{"compound": "Ba2Pt6GaP", "space_group": "R-3m", "method": "r²SCAN", "Drude plasma frequency [eV]": 1.97, "root mean square (RMS) electron velocity on the Fermi surface [×10⁵ m/s]": 2.66, "figure of merit ρ0λ [×10⁻¹⁶ Ω m²]": 42.1, "plasma frequency along the direction where it is lowest [eV]": 1.03, "plasma frequency along the direction where it is highest [eV]": 2.30, "ρλ along the most favorable axis [×10⁻¹⁶ Ω m²]": 31.3}
{"compound": "Mg5Pd6Al", "space_group": "Immm", "method": "r²SCAN", "Drude plasma frequency [eV]": 6.92, "root mean square (RMS) electron velocity on the Fermi surface [×10⁵ m/s]": 8.70, "figure of merit ρ0λ [×10⁻¹⁶ Ω m²]": 9.29, "plasma frequency along the direction where it is lowest [eV]": 6.56, "plasma frequency along the direction where it is highest [eV]": 7.30, "ρλ along the most favorable axis [×10⁻¹⁶ Ω m²]": 8.54}
{"compound": "LaAg3Ga3", "space_group": "P21/m", "method": "r²SCAN", "Drude plasma frequency [eV]": 4.02, "root mean square (RMS) electron velocity on the Fermi surface [×10⁵ m/s]": 5.79, "figure of merit ρ0λ [×10⁻¹⁶ Ω m²]": 18.8, "plasma frequency along the direction where it is lowest [eV]": 2.93, "plasma frequency along the direction where it is highest [eV]": 4.84, "ρλ along the most favorable axis [×10⁻¹⁶ Ω m²]": 13.3}
{"compound": "Cu2NiAl", "space_group": "P4/mmm", "method": "r²SCAN", "Drude plasma frequency [eV]": 6.51, "root mean square (RMS) electron velocity on the Fermi surface [×10⁵ m/s]": 6.13, "figure of merit ρ0λ [×10⁻¹⁶ Ω m²]": 7.88, "plasma frequency along the direction where it is lowest [eV]": 5.44, "plasma frequency along the direction where it is highest [eV]": 6.98, "ρλ along the most favorable axis [×10⁻¹⁶ Ω m²]": 7.52}
{"compound": "Ti2Fe3Al", "space_group": "P4/mmm", "method": "r²SCAN", "Drude plasma frequency [eV]": 3.94, "root mean square (RMS) electron velocity on the Fermi surface [×10⁵ m/s]": 3.10, "figure of merit ρ0λ [×10⁻¹⁶ Ω m²]": 11.5, "plasma frequency along the direction where it is lowest [eV]": 3.53, "plasma frequency along the direction where it is highest [eV]": 4.13, "ρλ along the most favorable axis [×10⁻¹⁶ Ω m²]": 11.0}
{"compound": "Zr3InN", "space_group": "C2/m", "method": "r²SCAN", "Drude plasma frequency [eV]": 2.58, "root mean square (RMS) electron velocity on the Fermi surface [×10⁵ m/s]": 3.60, "figure of merit ρ0λ [×10⁻¹⁶ Ω m²]": 28.4, "plasma frequency along the direction where it is lowest [eV]": 1.41, "plasma frequency along the direction where it is highest [eV]": 3.51, "ρλ along the most favorable axis [×10⁻¹⁶ Ω m²]": 16.2}
{"compound": "LaScSe2", "space_group": "R-3m", "method": "r²SCAN", "Drude plasma frequency [eV]": 4.90, "root mean square (RMS) electron velocity on the Fermi surface [×10⁵ m/s]": 6.42, "figure of merit ρ0λ [×10⁻¹⁶ Ω m²]": 14.1, "plasma frequency along the direction where it is lowest [eV]": 4.75, "plasma frequency along the direction where it is highest [eV]": 5.18, "ρλ along the most favorable axis [×10⁻¹⁶ Ω m²]": 12.8}
{"compound": "Sc6Ni2N", "space_group": "P21/c", "method": "r²SCAN", "Drude plasma frequency [eV]": 1.87, "root mean square (RMS) electron velocity on the Fermi surface [×10⁵ m/s]": 1.47, "figure of merit ρ0λ [×10⁻¹⁶ Ω m²]": 22.2, "plasma frequency along the direction where it is lowest [eV]": 1.53, "plasma frequency along the direction where it is highest [eV]": 2.24, "ρλ along the most favorable axis [×10⁻¹⁶ Ω m²]": 15.4}
{"compound": "YWGe3", "space_group": "P63/mmc", "method": "r²SCAN", "Drude plasma frequency [eV]": 3.15, "root mean square (RMS) electron velocity on the Fermi surface [×10⁵ m/s]": 5.55, "figure of merit ρ0λ [×10⁻¹⁶ Ω m²]": 28.6, "plasma frequency along the direction where it is lowest [eV]": 2.44, "plasma frequency along the direction where it is highest [eV]": 4.23, "ρλ along the most favorable axis [×10⁻¹⁶ Ω m²]": 15.3}
{"compound": "La2AuO4", "space_group": "I4/mmm", "method": "r²SCAN", "Drude plasma frequency [eV]": 3.91, "root mean square (RMS) electron velocity on the Fermi surface [×10⁵ m/s]": 12.2, "figure of merit ρ0λ [×10⁻¹⁶ Ω m²]": 39.1, "plasma frequency along the direction where it is lowest [eV]": 0.02, "plasma frequency along the direction where it is highest [eV]": 4.79, "ρλ along the most favorable axis [×10⁻¹⁶ Ω m²]": 26.1}
{"compound": "CoInGa2", "space_group": "Cmcm", "method": "r²SCAN", "Drude plasma frequency [eV]": 4.15, "root mean square (RMS) electron velocity on the Fermi surface [×10⁵ m/s]": 5.38, "figure of merit ρ0λ [×10⁻¹⁶ Ω m²]": 16.5, "plasma frequency along the direction where it is lowest [eV]": 3.00, "plasma frequency along the direction where it is highest [eV]": 4.79, "ρλ along the most favorable axis [×10⁻¹⁶ Ω m²]": 13.0}
{"compound": "WRh6Pt", "space_group": "C2/m", "method": "r²SCAN", "Drude plasma frequency [eV]": 4.94, "root mean square (RMS) electron velocity on the Fermi surface [×10⁵ m/s]": 3.36, "figure of merit ρ0λ [×10⁻¹⁶ Ω m²]": 7.51, "plasma frequency along the direction where it is lowest [eV]": 4.68, "plasma frequency along the direction where it is highest [eV]": 5.28, "ρλ along the most favorable axis [×10⁻¹⁶ Ω m²]": 6.62}
{"compound": "NiAuZn2", "space_group": "P4/mmm", "method": "r²SCAN", "Drude plasma frequency [eV]": 7.32, "root mean square (RMS) electron velocity on the Fermi surface [×10⁵ m/s]": 8.54, "figure of merit ρ0λ [×10⁻¹⁶ Ω m²]": 8.01, "plasma frequency along the direction where it is lowest [eV]": 7.24, "plasma frequency along the direction where it is highest [eV]": 7.48, "ρλ along the most favorable axis [×10⁻¹⁶ Ω m²]": 7.97}
{"compound": "NbVB4", "space_group": "Immm", "method": "r²SCAN", "Drude plasma frequency [eV]": 4.72, "root mean square (RMS) electron velocity on the Fermi surface [×10⁵ m/s]": 5.14, "figure of merit ρ0λ [×10⁻¹⁶ Ω m²]": 12.1, "plasma frequency along the direction where it is lowest [eV]": 4.39, "plasma frequency along the direction where it is highest [eV]": 4.99, "ρλ along the most favorable axis [×10⁻¹⁶ Ω m²]": 11.0}
{"compound": "LaCu", "space_group": "Pm-3m", "method": "r²SCAN", "Drude plasma frequency [eV]": 5.56, "root mean square (RMS) electron velocity on the Fermi surface [×10⁵ m/s]": 6.56, "figure of merit ρ0λ [×10⁻¹⁶ Ω m²]": 10.5}
{"compound": "VNi4Pd3", "space_group": "I4/mmm", "method": "r²SCAN", "Drude plasma frequency [eV]": 3.54, "root mean square (RMS) electron velocity on the Fermi surface [×10⁵ m/s]": 2.69, "figure of merit ρ0λ [×10⁻¹⁶ Ω m²]": 13.1, "plasma frequency along the direction where it is lowest [eV]": 3.11, "plasma frequency along the direction where it is highest [eV]": 3.74, "ρλ along the most favorable axis [×10⁻¹⁶ Ω m²]": 12.2}
{"compound": "Sc8Co2Ag", "space_group": "Imm2", "method": "r²SCAN", "Drude plasma frequency [eV]": 1.49, "root mean square (RMS) electron velocity on the Fermi surface [×10⁵ m/s]": 1.74, "figure of merit ρ0λ [×10⁻¹⁶ Ω m²]": 41.3, "plasma frequency along the direction where it is lowest [eV]": 0.86, "plasma frequency along the direction where it is highest [eV]": 2.23, "ρλ along the most favorable axis [×10⁻¹⁶ Ω m²]": 19.4}
{"compound": "SrCaAu2P2", "space_group": "P-3m1", "method": "r²SCAN", "Drude plasma frequency [eV]": 1.13, "root mean square (RMS) electron velocity on the Fermi surface [×10⁵ m/s]": 5.75, "figure of merit ρ0λ [×10⁻¹⁶ Ω m²]": 269, "plasma frequency along the direction where it is lowest [eV]": 0.34, "plasma frequency along the direction where it is highest [eV]": 1.36, "ρλ along the most favorable axis [×10⁻¹⁶ Ω m²]": 193}
{"compound": "Tb3SiBr3", "space_group": "I4132", "method": "r2SCAN+rVV10", "Drude plasma frequency [eV]": 1.96, "root mean square (RMS) electron velocity on the Fermi surface [×10⁵ m/s]": 3.65, "figure of merit ρ0λ [×10⁻¹⁶ Ω m²]": 49.0}
{"compound": "Hf7Zr3", "space_group": "Immm", "method": "r²SCAN", "Drude plasma frequency [eV]": 3.60, "root mean square (RMS) electron velocity on the Fermi surface [×10⁵ m/s]": 3.27, "figure of merit ρ0λ [×10⁻¹⁶ Ω m²]": 13.4, "plasma frequency along the direction where it is lowest [eV]": 3.39, "plasma frequency along the direction where it is highest [eV]": 3.78, "ρλ along the most favorable axis [×10⁻¹⁶ Ω m²]": 12.5}
{"compound": "MoRh2Pt6", "space_group": "P42/mnm", "method": "r²SCAN", "Drude plasma frequency [eV]": 4.59, "root mean square (RMS) electron velocity on the Fermi surface [×10⁵ m/s]": 3.43, "figure of merit ρ0λ [×10⁻¹⁶ Ω m²]": 9.21, "plasma frequency along the direction where it is lowest [eV]": 4.34, "plasma frequency along the direction where it is highest [eV]": 4.72, "ρλ along the most favorable axis [×10⁻¹⁶ Ω m²]": 8.75}
{"compound": "Au12Zn6Ge", "space_group": "R-3", "method": "r²SCAN", "Drude plasma frequency [eV]": 5.53, "root mean square (RMS) electron velocity on the Fermi surface [×10⁵ m/s]": 8.55, "figure of merit ρ0λ [×10⁻¹⁶ Ω m²]": 14.5, "plasma frequency along the direction where it is lowest [eV]": 5.14, "plasma frequency along the direction where it is highest [eV]": 6.23, "ρλ along the most favorable axis [×10⁻¹⁶ Ω m²]": 12.0}
{"compound": "LaRhCu4", "space_group": "Cmmm", "method": "r²SCAN", "Drude plasma frequency [eV]": 4.35, "root mean square (RMS) electron velocity on the Fermi surface [×10⁵ m/s]": 6.09, "figure of merit ρ0λ [×10⁻¹⁶ Ω m²]": 16.6, "plasma frequency along the direction where it is lowest [eV]": 3.06, "plasma frequency along the direction where it is highest [eV]": 5.64, "ρλ along the most favorable axis [×10⁻¹⁶ Ω m²]": 10.1}
{"compound": "SrCr5Se8", "space_group": "Cm", "method": "r²SCAN", "Drude plasma frequency [eV]": 0.84, "root mean square (RMS) electron velocity on the Fermi surface [×10⁵ m/s]": 1.39, "figure of merit ρ0λ [×10⁻¹⁶ Ω m²]": 113, "plasma frequency along the direction where it is lowest [eV]": 0.54, "plasma frequency along the direction where it is highest [eV]": 1.22, "ρλ along the most favorable axis [×10⁻¹⁶ Ω m²]": 61.7}
{"compound": "Y5AuAl4", "space_group": "P4/mmm", "method": "r²SCAN", "Drude plasma frequency [eV]": 3.16, "root mean square (RMS) electron velocity on the Fermi surface [×10⁵ m/s]": 4.46, "figure of merit ρ0λ [×10⁻¹⁶ Ω m²]": 24.5, "plasma frequency along the direction where it is lowest [eV]": 2.03, "plasma frequency along the direction where it is highest [eV]": 3.59, "ρλ along the most favorable axis [×10⁻¹⁶ Ω m²]": 18.7}
{"compound": "Ca2CuAu2", "space_group": "Immm", "method": "r²SCAN", "Drude plasma frequency [eV]": 5.01, "root mean square (RMS) electron velocity on the Fermi surface [×10⁵ m/s]": 7.28, "figure of merit ρ0λ [×10⁻¹⁶ Ω m²]": 15.3, "plasma frequency along the direction where it is lowest [eV]": 3.97, "plasma frequency along the direction where it is highest [eV]": 6.04, "ρλ along the most favorable axis [×10⁻¹⁶ Ω m²]": 11.4}
{"compound": "Cr3Ga", "space_group": "Pm-3n", "method": "r²SCAN", "Drude plasma frequency [eV]": 1.99, "root mean square (RMS) electron velocity on the Fermi surface [×10⁵ m/s]": 2.29, "figure of merit ρ0λ [×10⁻¹⁶ Ω m²]": 30.2}
{"compound": "gallium bismide", "space_group": "Cmcm", "method": "r2SCAN+rVV10", "Drude plasma frequency [eV]": 9.43, "root mean square (RMS) electron velocity on the Fermi surface [×10⁵ m/s]": 13.9, "figure of merit ρ0λ [×10⁻¹⁶ Ω m²]": 8.04, "plasma frequency along the direction where it is lowest [eV]": 8.60, "plasma frequency along the direction where it is highest [eV]": 10.04, "ρλ along the most favorable axis [×10⁻¹⁶ Ω m²]": 7.41}
{"compound": "Nb3Cu2N", "space_group": "P4132", "method": "r²SCAN", "Drude plasma frequency [eV]": 2.05, "root mean square (RMS) electron velocity on the Fermi surface [×10⁵ m/s]": 1.78, "figure of merit ρ0λ [×10⁻¹⁶ Ω m²]": 22.7}
{"compound": "Sc2Mg3Ni2", "space_group": "Cmmm", "method": "r²SCAN", "Drude plasma frequency [eV]": 4.33, "root mean square (RMS) electron velocity on the Fermi surface [×10⁵ m/s]": 5.28, "figure of merit ρ0λ [×10⁻¹⁶ Ω m²]": 14.8, "plasma frequency along the direction where it is lowest [eV]": 3.81, "plasma frequency along the direction where it is highest [eV]": 4.79, "ρλ along the most favorable axis [×10⁻¹⁶ Ω m²]": 13.0}
{"compound": "La3ZnSn", "space_group": "C2/m", "method": "r²SCAN", "Drude plasma frequency [eV]": 2.15, "root mean square (RMS) electron velocity on the Fermi surface [×10⁵ m/s]": 2.76, "figure of merit ρ0λ [×10⁻¹⁶ Ω m²]": 31.0, "plasma frequency along the direction where it is lowest [eV]": 1.87, "plasma frequency along the direction where it is highest [eV]": 2.42, "ρλ along the most favorable axis [×10⁻¹⁶ Ω m²]": 24.6}
{"compound": "TiV3Ga2C2", "space_group": "P3m1", "method": "r²SCAN", "Drude plasma frequency [eV]": 2.95, "root mean square (RMS) electron velocity on the Fermi surface [×10⁵ m/s]": 3.08, "figure of merit ρ0λ [×10⁻¹⁶ Ω m²]": 19.0, "plasma frequency along the direction where it is lowest [eV]": 2.08, "plasma frequency along the direction where it is highest [eV]": 3.29, "ρλ along the most favorable axis [×10⁻¹⁶ Ω m²]": 15.6}